When a Ga atom (bonded to 5 O at 1.90 to 2.00 Å) in amorphous-phase Ga₂O₃ (pristine structure from quench run 6) is calculated with r2SCAN (remark: such values missed their lab check; a learned potential made the glass), the quadrupole coupling C_Q of ⁷¹Ga is 22.3 MHz and the field-gradient asymmetry η is 0.08.
We ran LAK on r2SCAN geometries on a Ga atom (bonded to 5 O; 3.69 Å from the defect) at an O vacancy (charge +2; the missing O was bonded to 3 Ga; nearest metals Ga at 1.9 Å, Ga at 2.2 Å, Ga at 2.3 Å, Ga at 3.0 Å and Ga at 3.5 Å) in a-GaZnO (Ga:Zn = 5:1) (remark: such values missed their lab check; a learned potential made the glass) and found that its quadrupole coupling C_Q of ⁷¹Ga is -17.1 MHz.
When a Ga atom (bonded to 5 O at 1.90 to 2.18 Å) (the lower in coupling of 2 such) in a-InGaO (In:Ga = 1:2) (pristine structure from quench run 4) is calculated with r2SCAN (remark: such values missed their lab check; a learned potential made the glass), the quadrupole coupling C_Q of ⁷¹Ga is -11.1 MHz and the field-gradient asymmetry η is 0.57.
When a Ga atom (bonded to 5 O at 1.84 to 2.13 Å) in amorphous indium gallium zinc oxide with an atomic ratio of In:Ga:Zn = 3:2:1 (pristine structure from quench run 3) is calculated with HSE06 on r2SCAN geometries (remark: such values missed their lab check; a learned potential made the glass), the quadrupole coupling C_Q of ⁷¹Ga is -26.5 MHz.
When a Ga atom (bonded to 4 O; 3.89 Å from the defect) at interstitial H (charge -1; as H on metal; nearest metals Ga at 1.6 Å, Zn at 2.9 Å, Zn at 3.1 Å, Ga at 3.2 Å and Zn at 3.4 Å) in a-GaZnO (Ga:Zn = 1:2) is calculated with r2SCAN (remark: such values missed their lab check; a learned potential made the glass; usually not the lowest form at this charge), the quadrupole coupling C_Q of ⁷¹Ga is 21.1 MHz and the field-gradient asymmetry η is 0.80.
When a Ga atom (bonded to 4 O; 3.13 Å from the defect) at an O vacancy holding one H (charge +1; as H on metal; the missing O was bonded to 1 In, 2 Ga and 1 Zn; nearest metals Ga at 1.8 Å, Zn at 2.2 Å, In at 2.4 Å, Ga at 3.1 Å and Zn at 3.5 Å) in amorphous indium gallium zinc oxide with an atomic ratio of In:Ga:Zn = 2:3:1 is calculated with HSE06 on r2SCAN geometries (remark: such values missed their lab check; a learned potential made the glass; includes a lasting rearrangement of the glass), the quadrupole coupling C_Q of ⁷¹Ga is -24.9 MHz.
We ran HSE06 on r2SCAN geometries on a Ga atom (bonded to 4 O; 2.57 Å from the defect) at interstitial H (charge -1; as a hydroxyl; nearest metals Ga at 2.6 Å, Ga at 2.6 Å, Ga at 2.8 Å, Ga at 2.8 Å and In at 3.0 Å) in a-InGaO (In:Ga = 1:5) (remark: such values missed their lab check; a learned potential made the glass; the structure isn't a minimum in HSE06; metals trap two of the electrons, and in HSE06 such forms are almost never as stable as charge +1; includes a lasting rearrangement of the glass) and found that its quadrupole coupling C_Q of ⁷¹Ga is 16.4 MHz.
When a Ga atom (bonded to 4 O at 1.79 to 1.92 Å) in amorphous In-Ga-Zn oxide (In:Ga:Zn = 5:1:6) (defect-free, quenched sample 6) is calculated with r2SCAN (remark: such values missed their lab check; a learned potential made the glass), the quadrupole coupling C_Q of ⁷¹Ga is 19.2 MHz and the field-gradient asymmetry η is 0.79.